First-principles data

| compound | space group | system | theory | remark | energy of substitution [eV] |
|---|---|---|---|---|---|
| monoclinic In3NP2 | Cm, No. 8 | substitutional arsenic impurity at the nitrogen site (As_N) (site 2 of 2), 1-in-6 replacement | hybrid DFT (HSE06) | - | -1.30 |
| monoclinic ZnP2 | - | substitutional lead impurity at the zinc site (Pb_Zn) (site 1 of 2), 1-in-16 replacement | DFT (PBEsol) | - | 2.70 |
| perovskite ZnGeO3 | Pnma, No. 62 | substitutional silicon impurity at the germanium site (Si_Ge), 1-in-8 replacement | DFT (r2SCAN) | - | -2.79 |
| monoclinic In3AlP3Sb | Pm, No. 6 | substitutional bismuth impurity at the antimony site (Bi_Sb), 1-in-4 replacement | DFT (LDA) | doubtful: it includes the strain energy of another functional's geometry | 0.50 |
| rutile SnO2 | P42/mnm | Cu substituting for Sn, 1 in 8 | MACE-MPA-0 (machine-learned potential) | - | 5.34 |
| tetragonal Rb2NaScBr6 | I4/m, No. 87 | substitutional iodine impurity at the bromine site (I_Br) (2-fold site), 1-in-30 replacement | DFT (r2SCAN) | - | 0.68 |
| orthorhombic Ca2Cu4AlGe3 | C222, No. 21 | substitutional cobalt impurity at the copper site (Co_Cu) (site 2 of 3), 1-in-12 replacement | r2SCAN+rVV10 | doubtful: it includes the strain energy of another functional's geometry | 0.10 |
| tetragonal CoGa4Al | I4/mcm, No. 140 | substitutional lead impurity at the aluminum site (Pb_Al), 1-in-4 replacement | hybrid DFT (HSE06) | - | 1.62 |
| Y2MnAuC | P4/mmm | O substituting for C, 1 in 6 | SOGGA | doubtful: it includes the strain energy of another functional's geometry | -4.57 |
| monoclinic Mg2AuGa2 | C2/m, No. 12 | substitutional silver impurity at the magnesium site (Ag_Mg) (9-fold site), 1-in-12 replacement | r2SCAN+SOC | doubtful: it includes the strain energy of another functional's geometry | 0.85 |
| trigonal Pt2Al3 | P-3m1, No. 164 | substitutional lead impurity at the platinum site (Pb_Pt), 1-in-18 replacement | DFT (r2SCAN) | doubtful | 4.74 |
| rhombohedral Nb2Cr3Co | R-3m, No. 166 | substitutional iron impurity at the cobalt site (Fe_Co), 1-in-4 replacement | DFT (PBEsol) | - | 0.04 |
| tetragonal Mg2Ge | P4/nmm, No. 129 | substitutional aluminum impurity at the magnesium site (Al_Mg) (12-fold site), 1-in-16 replacement | PET-MAD-S 1.6 (machine-learned potential) | - | 0.30 |
| tetragonal ordered Zr0.2Ti0.8N | I4/m, No. 87 | substitutional phosphorus impurity at the nitrogen site (P_N) (next to 5 Ti and 1 Zr), 1-in-15 replacement | MACE-MPA-0 (machine-learned potential) | - | 2.06 |
| K2CaSnO4 | P2/m | Cl substituting for O (next to 1 Ca and 2 Sn), 1 in 16 | optB88-vdW | doubtful: it includes the strain energy of another functional's geometry | 2.64 |
| tetragonal LaYPd5Ga2 | P4/mmm, No. 123 | substitutional cadmium impurity at the gallium site (Cd_Ga), 1-in-8 replacement | PET-OMAD-S (machine-learned potential) | - | 1.25 |